Calculated properties

Calculations on a vacant lanthanum site in rhombohedral perovskite lanthanum aluminum oxide (net spin 2 μB at charge -1 and 1 μB at charge -2) with DD-r2SCAN (remark: such values missed their lab check) yield a vertical emission energy for radiative electron capture at charge state -1 of 3.72 eV and a vertical valence-band-to-defect transition energy, initial charge -1 of 2.53 eV.

Calculations on the fluorine–fluorine complex (F_O–F_O) in HfZrO4 (HZO) in Pc (polar orthorhombic phase, Hf and Zr in alternate (001) planes, charge +1, spin 1/2, on the O site with 1 Hf and 2 Zr at a mean 2.11 Å and the O site with 2 Hf and 1 Zr at a mean 2.11 Å, about C1 symmetry, nucleus: F with 2 Hf at 2.14 to 2.28 Å and 1 Zr at 2.33 Å, part of the defect, 2.33 Å from the atom with the most spin) with DD-PBE0 on HSE06 geometries (remark: this charge is never the stable one) yield a ¹⁹F isotropic hfc constant of 16.1 MHz, an anisotropic ¹⁹F hyperfine constant b (A∥ = a + 2b) of 3.89 MHz and a site spin magnetisation (Voronoi-cell integration) of 0.011 electrons.

Calculations on the reaction CH3CH2OH* → CH3CHOH* + H* on Ru(0001) precovered with 0.6 cymene per nm² (1.59 nm² cell, cymene: p-cymene) with harmonic transition-state theory on rev-vdW-DF2 (remark: this method missed its lab check on clean surfaces' barriers; any barrier to entering the layer is left out) yield a common logarithm of the reaction probability per surface collision from the gas phase at 300 °C, layer blocking not included of -2.5.

Calculations on the open step along [11-2] on the (111) surface of Ni in Fm-3m (unreconstructed, one layer high, from the vicinal (465) surface with terraces 12.2 Å wide, mean over the Ni atoms with 9 neighbours within 2.94 Å) with DFT-PBEsol yield an atomic shift from the bulk-truncated position perpendicular to the vicinal plane (positive toward the vacuum) of -0.02 Å, a mean signed deviation of bond lengths from their bulk values of -0.6 %, a centroid of the occupied d-projected DOS with respect to EF of -1.82 eV and an atomic magnetic moment of 0.68 Bohr magnetons.

With DFT-r2SCAN, we obtain for S on N's site next to a vacancy of Ga in wurtzite GaN in P63mc (net spin 3 μB at charge +1 and 2 μB at charge 0, in a metastable form at charge 0) (remark: the spin is unsure; such values missed their lab check) a PL FWHM (0 K, electron capture, initial charge +1) of 0.30 eV.

Calculations on an In atom (bonded to 7 O; to 6 O without the defect; 3.96 Å from the defect) at an O vacancy (charge 0; the missing O was bonded to 2 In and 2 Ga; nearest metals In at 1.8 Å, Ga at 1.8 Å, In at 2.1 Å, Ga at 2.3 Å and Ga at 3.7 Å) in a-In-Ga-O (cation ratio In:Ga = 2:1) with DFT-r2SCAN (remark: such values missed their lab check, which had only other elements; a learned potential made the glass) yield a ¹¹⁵In C_Q of -174 MHz and an electric-field-gradient (EFG) asymmetry η of 0.83.

Calculations on an O atom (bonded to 4 In; 3.80 Å from the defect) at interstitial H (charge -1; as H on metal; nearest metals In at 1.9 Å, In at 2.1 Å, In at 2.9 Å, In at 3.3 Å and In at 3.4 Å) in amorphous In2O3 with DFT-r2SCAN (remark: such values missed their lab check; a learned potential made the glass; usually not the lowest form at this charge) yield a C_Q(¹⁷O) of 2.31 MHz and an electric-field-gradient (EFG) asymmetry η of 0.38.

Calculations on the etch step (*O)3SiF + COF2(g) → (*O)2SiF2 + *OCOF (COF2 breaking the Si-O back bond) on amorphous SiO2 surface with 4.1 fluorine atoms per square nanometer (at the Si that starts bonded to F at 1.56, O at 1.61, O at 1.62 and O at 1.64 Å, whose 1.64 Å bond breaks, 1.45 nm² cell) with HSE06-D3(BJ)//r2SCAN+rVV10 with a CCSD(T) cluster correction (remark: r2SCAN+rVV10 missed its lab check on barriers; one patch of a glass that a learned potential made; one site of one small amorphous model; the surface is metastable, as it has a lower form) yield an activation energy Ea with respect to the adsorbed reactant state of 2.06 eV, a transition-state energy relative to the separated reactants of 1.75 eV, a backward barrier of 3.40 eV and an overall activation barrier ΔE‡ (largest uphill difference between any state and a subsequent one) of 2.06 eV.

Calculations on the tantalum–zirconium complex (Ta_Hf–Zr_Hf) in monoclinic hafnium dioxide in P21/c (charge 0, spin 1/2, about C1 symmetry, nucleus: O with 1 Ta at 2.01 Å and 2 Hf at 2.08 to 2.13 Å, 2.01 Å from the atom with the most spin) with DFT-HSE06 yield an integrated p spin density inside the atomic PAW sphere of -0.001 electrons.

With r2SCAN ΔSCF on HSE06 geometries, we obtain for an O atom (bonded to 2 Si at 1.64 to 1.66 Å with an angle of 163°; 3.5 Å from the defect's centre; 1.0 Å into the amorphous SiO2 from the interface at the Si face (0001) of 4H-SiC) at an O vacancy with added F (charge +1; 0.9 Å into the amorphous SiO2 from the interface at the Si face (0001) of 4H-SiC) in a stack of SiO2/4H-SiC (polar faces) (remark: atoms' shifts narrowly missed their lab check; one small model of the interface) an O 1s XPS peak shift toward higher binding energy from the average position inside the amorphous SiO2 before the defect is introduced of -0.04 eV.

With r2SCAN+rVV10, we obtain for a parallel-plate capacitor of wurtzite-type Al0.67Sc0.33N(0001) with both W(110) plates grounded (8 cation planes thick, ordered alloy with zigzag chains of the rarer cation, bcc W strained to fit the film, abrupt single-domain model, polarized from bottom to top, with one N moved from the film's outermost layer into the electrode at the bottom interface, one per 83 Å², neutral cell, planes counted from the interface that the polarization points away from) (remark: not checked against measurements) a polar cation–anion off-centring along the film normal in cation layer 1 of 0.48 Å, a polar cation–anion off-centring along the film normal in cation layer 2 of 0.51 Å, a polar cation–anion off-centring along the film normal in cation layer 3 of 0.51 Å, a polar cation–anion off-centring along the film normal in cation layer 4 of 0.52 Å, a polar cation–anion off-centring along the film normal in cation layer 5 of 0.52 Å and a polar cation–anion off-centring along the film normal in cation layer 6 of 0.52 Å.

With optB86b-vdW on r2SCAN geometries, we obtain for palladium interstitial migration in TiSi2 (titanium disilicide) in Cmcm (axes a < c < b) (remark: not checked against measurements) a migration barrier within the (010) plane of 2.45 eV, an upper-bound activation energy for migration in three dimensions of 3.27 eV and a solution energy at the highest saddle point, relative to bulk Pd of 4.06 eV.